trigonal PdNi4Cu4In3 (P3m1) (external pressure of 3 GPa) was studied in r²SCAN+rVV10, where its cell volume per atom equals 13 Å³ per atom. SrCaMg4O6 (C2/m) (+1.5% biaxial strain in the (001) plane, other dimensions held) was studied in PET-MAD-S 1.6 (machine-learned potential), where its ΔE vs. the undeformed cell equals 5.050 meV atom⁻¹ and its mean in-plane stress σ∥ (positive = tensile) equals 4.431 GPa. Within PBEsol, tetragonal BaMg2Au2 (I4/mmm) (uniaxial [001] strain of +0.75%) is found to have a cell volume per atom of 24 Å³ per atom. trigonal Co2Ga2Ge (P-3m1) was studied in PBEsol, where its density of states within about 0.2 eV of the Fermi energy equals 0.663 states/eV per atom. SrGeP2O8 (C2/m) (+1.2% biaxial strain in the (001) plane) was studied in LDA, where its theoretical band gap Eg equals 4.2 eV. Within rev-vdW-DF2, In4N2PSb (R3m) is found to have a theoretical band gap Eg of 0.0 eV. Within PET-OMAD-S (machine-learned potential), monoclinic MoZrW2C4 (P2/m) is found to have a cell volume per atom of 11 Å³ per atom. Within r2SCAN, ZrRu2N (P4/nmm) (on the lattice of ZrNb2N) is found to have a density of states within about 0.2 eV of the Fermi energy of 0.785 states/eV per atom, a DOS spin polarization near EF of -23.95 % and a largest local spin magnetic moment μ_spin of 0.996 μB. Within HSE06, Ba6Cu5O15 (R32) is found to have a largest local spin magnetic moment μ_spin of 0.943 μB. monoclinic Ag2HgPbS2Te2 (C2) was studied in HSE06 (remark: doubtful), where its theoretical band gap Eg equals 0.2 eV. rock-salt LaS (Fm-3m) was studied in r2SCAN, where its density of states within about 0.2 eV of the Fermi energy equals 0.563 states/eV per atom, its Fermi-surface average of vF equals 7.121 10⁵ m/s, its Hill shear modulus equals 42.40 GPa, its Young's modulus (Voigt–Reuss–Hill average) equals 109.0 GPa, its stiffness matrix element C11 equals 202.2 GPa and its stiffness matrix element C12 equals 25.68 GPa. Within DD-r²SCANH, Ba2AlNbO6 (Fm-3m) (-1% biaxial strain in the (111) plane) is found to have a theoretical band gap Eg of 5.3 eV.